First-principles data

Formula	Space group	System	Theory	Result
Li2CdSiTe4	I-42m	-	HSE06	computed direct band gap 2.12 eV; computed SOC-corrected band gap 1.82 eV
potassium lutetium zinc selenide KLuZnSe$_3$	Cmcm	-	HSE06	computed direct band gap 3.13 eV; density ρ 5.22 g/cm³; formation energy with respect to competing phases 16 meV atom⁻¹
barium iridium oxide Ba$_2$IrO$_5$	Pnma	-	HSE06	computed direct band gap 2.06 eV
SrPdZr7O16	P1	no spin	r2SCAN0	computed direct band gap 4.97 eV; density ρ 5.73 g/cm³